First-principles data

Q: What does HSE give for an indium dopant on a tin site adjacent to a nitrogen dopant on an oxygen site in rutile SnO2 (charge +3, spin 1/2, about C1 symmetry, nucleus: Sn with 6 O at 2.00 to 2.24 Å, 3.16 Å from the atom with the most spin) (remark: the isotropic part lacks core polarization)?
A: The principal ¹¹⁹Sn hyperfine coupling constant of smallest magnitude is -177 MHz, the intermediate-magnitude principal value of the ¹¹⁹Sn hyperfine tensor is -178 MHz and the A(¹¹⁹Sn) principal value (largest in magnitude) is -228 MHz.